SbO2 (Pnna)
functional: DFT-r2SCAN
effective mass of electrons along the crystallographic a axis: 0.43 mₑ
effective mass of electrons along the crystallographic c axis: 1.0 mₑ
m_e* along b: 2.4 mₑ